ordered WSe<sub>0.5</sub>Te<sub>1.5</sub> in P-3m1 / PET-OMat-S (machine-learned potential) (remark: doubtful: it includes the strain energy of another functional's geometry) / relative energy taking the P3m1 atomic ordering with 7% unlike-species pairs as zero: -0.223 meV/atom